dissociation of adsorbed (CH3)2NNH2 into adsorbed CH3N(CH2)NH2 and H on the Ir(111) surface precovered with 1.9 MeCp ligands per nm², slab cell with a surface area of 1.61 nm² / optB88-vdW//rev-vdW-DF2 (remark: the same calculation in rev-vdW-DF2 missed its lab check on clean surfaces' barriers; the clean surface's cell may differ in width) / energy of the transition state less that on the clean surface, both relative to the gas: 0.52 eV
α-cristobalite SiO2(101) with 4.9 single silanols per nm², reaction O-SiHMe2* + NH3 → O-SiMe2(NH2)* + H2 (co-reactant's ligand exchange; following O-H* + SiH2Me2 → O-SiHMe2* + H2; the grafted Si is bonded to one O of the surface), 1.63 nm² cell / HSE06-D3(BJ)//r2SCAN+rVV10 / lowest unoccupied level of the slab (after the step, with any gaseous product gone, relative to vacuum): -1.01 eV
beta-SiC, defect pair of a C-on-Si antisite defect and O at the C position (C_Si–O_C), 3C polytype, charge +2, C3v symmetry, atom: the defect's O, with 3 Si as neighbours / r2SCAN / on-site force constant (stiffest axis, with all other atoms held): 14.8 eV/Å² / on-site force constant (middle axis, with all other atoms held): 14.6 eV/Å² / on-site force constant (softest axis, with all other atoms held): 10.6 eV/Å²
thermal ALD of Mo on Mo(111) from MoCp(CO)2(NO), then O3, then H2, doses: 10 Pa for 2 s then 100 Pa for 10 s then 100 Pa for 10 s, with 5 s purges / a mean-field microkinetic model on r2SCAN+rVV10//rev-vdW-DF2 (worse than guessing on published processes) (remark: this model missed its lab check; the precursor already loosens a ligand as it lands; the model has no sink for the precursor's carbon, so any that stays limits growth; saturation is unsure, as dense layers rebuild the surface; self-limited growth) / net Mo growth per cycle (400 °C): 3.0 atoms/nm²
abstraction reaction Ti(CH3)Cl3 + O → Ti(CH2)Cl3 + OH in the gas phase / PW6B95-D3(BJ)//ωB97X-D3(BJ) (remark: the same calculation in ωB97M-V missed its lab check on transition metals' reaction enthalpies) / reaction enthalpy at 298 K: -14.1 kJ/mol
Ge(100)-(2×1) with one SH and one H per dimer, all SH on the same side of the dimer row, reaction S-H* + AlMe3 → S-AlMe2* + CH4 (first ligand exchange), in-plane supercell area 1.28 nm² / transition-state theory on ωB97M-V//r2SCAN+rVV10 (remark: r2SCAN+rVV10 missed its lab check on barriers) / log10 of the rate constant of crossing the barrier in s⁻¹ (from the adsorbed state, 300 °C): 6.5 / log10 of the rate constant of crossing the barrier in s⁻¹ (from the adsorbed state, 400 °C): 7.4
the gas-phase ligand exchange TiH3I + AlH3 → TiH4 + AlH2I / ωB97M-V//ωB97X-D3(BJ) (remark: not checked against measurements) / reaction enthalpy at 298 K: 39.0 kJ/mol / Gibbs energy of reaction at 100 °C and 1 bar: 40.2 kJ/mol / Gibbs energy of reaction at 200 °C and 1 bar: 40.4 kJ/mol / Gibbs energy of reaction at 300 °C and 1 bar: 40.7 kJ/mol / Gibbs energy of reaction at 400 °C and 1 bar: 41.0 kJ/mol
Mn substituting for Si at the coincidence interface of C54 TiSi2(001) with N-terminated wurtzite AlN(000-1), one solute per 0.79 nm² of interface, 4:9 surface-cell match, rotation angle 0.1°, AlN under 2.5% and 1.9% in-plane strain, a shortest, c longest / PBEsol (remark: not checked against measurements; an idealized interface, with no sites tried inside the AlN) / segregation energy from a substitutional site in bulk TiSi2 (negative if bound) (most stable site): -1.66 eV